First-principles data

With HSE06, we obtain for Al$_{3}$Pt$_{3}$ZrHf$_{2}$ [No. 38] (remark: doubtful: it includes the strain energy of another functional's geometry) an energy of mixing from HfPtAl and ZrPtAl in the P-62m structure of 3.857 meV/atom.